First-principles data

At the DFT-PBEsol level, RbCrTe2O8 in P-3, No. 147 (remark: doubtful: the gap is so narrow that the bands may be inverted) shows an electron effective mass of 0.57 electron masses.
According to DFT-r2SCAN, CS2 in Cmce, No. 64 (at 3 GPa) (remark: doubtful) has an electron effective mass of 0.99 electron masses.
At the DFT-r2SCAN level, Al4SiGeS10 in P1, No. 1 shows an electron effective mass of 1.00 electron masses.
According to DFT-PBEsol, Li2ZnBr2I2 in P1 (-1% uniaxial strain along [010]) has an electron effective mass of 0.36 electron masses.
At the DFT (LDA) level, GeH3BCl5PSi in P21/m, No. 11 (at 1 GPa) shows an electron effective mass of 1.75 electron masses.
According to rVV10, C8H20Cl4Se2Sn in P21/c, No. 14 (at 0.5 GPa) has an electron effective mass of 1.56 electron masses.
At the rVV10 level, C2H4N2Se2 in P21/c, No. 14 (at 1 GPa) shows an electron effective mass of 1.27 electron masses.
According to DFT-r2SCAN, Ga2BNP2 in Cm, No. 8 has an electron effective mass of 0.34 electron masses.